Calculated properties

- aqueous cleavage of the Si-O bond of Si(OH)2-O in the ring Si(OH)2O(Si(OH)2O)3 (a cluster model of SiO2) by acid hydrolysis with H3O⁺, 3 further explicit waters, etchant at 1 mol/L, an alternative to the lowest path found, associative path: LC-ωPBE-D3(BJ)/SMD//B3LYP-D4 (remark: this method missed its lab check; probably too high, as the hydronium must stay beside the bond) largest free energy barrier at 25 °C measured from the reactants or any preceding minimum 88.2 kJ mol⁻¹
- interstitial O in amorphous InGaZnO4 (cooled at 3 K/ps), at a site where it rests at charge 0 as a peroxide ion, with O bonded to Ga at 1.93 Å, Ga at 1.94 Å, and O bonded to In at 2.25 Å, Zn at 2.38 Å: r2SCAN (remark: a learned potential made the glass; not checked against measurements, and a related check on crystals missed; a single hole may be bound too weakly; one site in one model) effective correlation energy U -0.08 eV
- H at an interstitial site in amorphous In-Zn oxide (In:Zn = 1:3 at. ratio): HISS (remark: a learned potential made the glass; not checked against measurements) σ of the lowest one-hop proton barrier to another O over sites, charge +1 0.26 eV
- pseudomorphic Os on Ni(110), 1 monolayer: r²SCAN+rVV10 vacuum level relative to the Fermi level 5.20 eV, minimum interatomic distance between the first monolayer and substrate Ni 2.45 Å, atoms-in-molecules (AIM) charge per atom of the first layer -0.12 e, abs(ms) per atom in the topmost layer, Hirshfeld partitioning 0.58 μ_B, surface-layer d-band centre with respect to the Fermi level -1.85 eV
- diamond cubic Si (Fd-3m), Pt on Si's site next to interstitial H, net spin 1 μB at charge 0 and 0 μB at charge -1: r2SCAN (remark: the spin is unsure; such values missed their lab check) spectral width of the emission at T = 0 K (h⁺ capture, initial q = -1) 0.09 eV
- zinc-blende AlP, point defect S_P, charge +1, no free-carrier scattering, 1e20 defects/cm³: HSE06 (partly with r²SCAN force constants) + T-matrix and Boltzmann transport (remark: the same calculation in r2SCAN missed its lab check on dopants that give free carriers) lattice thermal conductivity at 300 K with defect scattering from the mass difference only 105 W/(m K)
- the reaction SiHN(CH3)2* → N(CH3)2* + SiH* on Ru/Si-terminated CsCl-type RuSi(110): rev-vdW-DF2 (remark: not checked against measurements) ΔEr (each adsorbed species calculated separately) 0.96 eV
- zinc-blende GaAs (F-43m), Ru on Ga's site, charge +1, atom: As with 1 Ru at 2.37 Å and 3 Ga at 2.50 Å, 2.4 Å from the defect: r2SCAN As Bader charge q (ground state) -0.46 e, Δq_Bader(As) relative to the pristine bulk 0.21 e
- reaction Ru(acac)2(CO)* → Ru(acac)(CO)* + acac* on Ru(10-11), acac: acetylacetonate: optB88-vdW//rev-vdW-DF2 (remark: the same calculation in rev-vdW-DF2 missed its lab check; the barrier may be too low, as DFT didn't follow the whole path) activation energy (Ea) relative to the adsorbed reactant state 0.51 eV
- Y/Nb co-substituted Pca2₁ HfO2 (Y on 3.12% of cation sites, Nb on 3.12% of cation sites), stress-free, one quasi-random Hf30YNbO64 cell: r²SCAN+rVV10 mean static dielectric constant at fixed strain 21.5, clamped static relative permittivity along a (long axis) 19.2, clamped static relative permittivity along b 23.4, polar-axis (c) static dielectric constant, strain-clamped 21.9
- CH3O* on Ni/Si-terminated NiSi(111), 1.16 nm² cell: rev-vdW-DF2 (remark: not checked against measurements) mean formation energy per adsorbate at 0.9 per nm², referenced to CH4(g), H2O(g) and H2(g) -0.37 eV, mean formation energy per adsorbate at 2.6 per nm², referenced to CH4(g), H2O(g) and H2(g) -0.37 eV, mean formation energy per adsorbate at 4.3 per nm², referenced to CH4(g), H2O(g) and H2(g) -0.20 eV, mean formation energy per adsorbate at 5.2 per nm², referenced to CH4(g), H2O(g) and H2(g) -0.17 eV, mean formation energy per adsorbate at 7.8 per nm², referenced to CH4(g), H2O(g) and H2(g) 0.05 eV
- a-InGaZnO (In:Ga:Zn = 2:2:1), Zn atom (bonded to 5 O at 1.97 to 2.30 Å), defect-free, quenched sample 4: LAK on r²SCAN geometries (remark: such values missed their lab check; a learned potential made the glass) nuclear quadrupole coupling constant C_Q of ⁶⁷Zn 18.5 MHz
- amorphous Al2O3 with 7.2 OH per nm², reaction C6H4N3* + H* → benzotriazole at a full inhibitor layer of benzotriazole (bound by benzotriazole + OH* → C6H4N3* + H2O; 3.6 per nm²), 1.11 nm² cell: ωB97M-V//r²SCAN+rVV10 (remark: r2SCAN+rVV10 missed its lab check on layers' densities and losses; one patch of a glass that a learned potential made; other bonds change too; the slab has a lower form) barrier height 0.16 eV, max ΔE‡ from a minimum on the path 0.21 eV, ΔEr (products adsorbed on the surface) -0.21 eV, E_rxn, separated final state 1.57 eV, ΔE_des (gaseous product) 1.78 eV
- gas-phase reaction SiH(CH3)3 + HCOOH → Si(CH3)3(OCHO) + H2: ωB97X-D3(BJ) singlet TS entropy relative to isolated reactants (T = 298 K, p = 1 bar) -164.9 J/(mol K), change in zero-point energy on going from the free reactants to the singlet transition state -5.5 kJ mol⁻¹
- a 3-atom Bi cluster on bare tetragonal W2N(001), of the β-Mo2N type, unreacted with the surface: RPBE (remark: the same calculation in r2SCAN+rVV10 missed its lab check; the surface is metastable, as it has a lower form) energy of the heaped or upright form less the flat-lying form 2.94 eV
- an isolated pair of neutral Fe and Hf atoms, lowest electronic state found, head-on collision, by centre-of-mass energy: scalar-relativistic Hartree-Fock (remark: not checked against measurements) distance of closest approach r0 at E = 300 eV 0.837 Å, distance of closest approach r0 at E = 1000 eV 0.633 Å, distance of closest approach r0 at E = 3000 eV 0.4584 Å
- aqueous-phase oxidative attack of H2O2 on the Ge–Ge bond of a GeH2F-GeH3 cluster representing germanium, 3 further explicit waters, etchant at 1 mol/L, multistep oxidation: r²SCAN-D4/SMD//B3LYP-D4 (remark: this method missed its lab check; in ωB97M-V/SMD it lies below a neighboring minimum, so is no barrier from that side) Gibbs energy change at 25 °C on going from the separated reactants to transition state 1 (Ge-O formation accompanied by 2 H transfers) 49.2 kJ mol⁻¹
- O dopant at the coincidence-site-lattice interface between Cu(111) and two stacked graphene sheets, one solute atom per 0.66 nm², matched at 12:13 surface cells, rotated by 16.1°, graphene strained by -1.5% and -1.5%: r²SCAN+rVV10 (remark: not checked against measurements; an idealized interface, with no sites tried inside the graphene) surface segregation energy of an interstitial solute from bulk Cu onto the Cu fracture surface (< 0 when bound) -1.91 eV
- α-cristobalite SiO2(101) with 4.9 single silanols per nm², Hf atom (in Cl2HfO; bonded to O and 2 Cl, and to 2 O of the surface) of the adsorbed product of the step O-HfCl3* + O → O-HfOCl2* + Cl (earlier: HfCl4 binds at O-H and loses Cl as HCl), coverage 0.61 per nm²: PBEsol ΔSCF on r²SCAN+rVV10 geometries (remark: not checked against measurements; the product may have lower forms; less sure, as electrons probably drifted into a level that the hole pulls down; less sure for a transition metal in a compound) ΔBE(Hf 4f7/2) vs. gas-phase HfCl4 (reference Hf bonded to 4 Cl) -1.26 eV
- isolated slab with 4 metal-atom layers built from bulk ferroelectric Pca21 ZrO2 in the (001) orientation, polar axis c, 1×2 cell, with 1 × (O²⁻ added on the positive face and O²⁻ taken off on the negative face) per 53 Å² cell: r²SCAN+rVV10 (remark: the same calculation in HSE06 missed its lab check; it may have no barrier to the lower form; only metastable; the k-mesh can miss a band edge) depth of the bulk valence band maximum below the vacuum level of the positive polar face 7.06 eV, bulk-referenced ionization potential of the negatively polarized surface 7.92 eV
- clean (2×1)-reconstructed Si0.5Ge0.5(001), reaction SiH3CH3(g) → SiH2CH3* + H* (dissociative adsorption) at the two atoms of one dimer (bare Si and bare Si), 2.46 nm² cell: HSE06-D3(BJ)//r²SCAN+rVV10 (remark: not checked against measurements; one random arrangement of the alloy) reactant adsorption energy (negative if bound) -0.61 eV, E_rxn (product vs. separated reactants) -2.33 eV
- AbA-BcB-AbA-BcB-AbA-BcB-stacked 6-layer WSe2, sites lettered from the bottom, anions in capitals: LDA (remark: not checked against measurements; the LDA lacks long-range dispersion) interlayer binding energy per van der Waals gap 12.43 meV Å⁻²
- ZrCuSiAs (P4/nmm), r2SCAN structure: LAK Fermi velocity averaged over the Fermi surface 7.19 ×10⁵ m/s
- film of HfO2 on SiO2-covered Si(001), Si atom (bonded to 3 O at 1.62 to 1.67 Å and 1 Si at 2.51 Å; 1.4 Å from the defect's centre; 2.4 Å into the amorphous SiO2 from the Si/SiO2 interface at the channel's upper face) at an O vacancy (charge 0; 2.2 Å into the amorphous SiO2 from the Si/SiO2 interface at the channel's upper face) in a stack: PBEsol ΔSCF on HSE06 geometries (remark: atoms' shifts narrowly missed their lab check; one small model of the interface; the frozen core made Si's shifts 12% too large in test molecules) change in the same atom's Si 2p binding energy on introducing the defect -0.65 eV, initial-state term of ΔEB(Si 2p) relative to the same atom in the defect-free model -0.09 eV, final-state (screening) contribution to the Si 2p binding energy shift relative to the same atom in the defect-free structure -0.56 eV